Simulation summary

Ni9InSb2 (nickel indium antimonide) [Cmcm]; r2SCAN meta-GGA; mean energy of a set of vacancies 0.73 eV
Nb3In [Pm-3n]; r2SCAN meta-GGA; mean energy of a set of vacancies 2.25 eV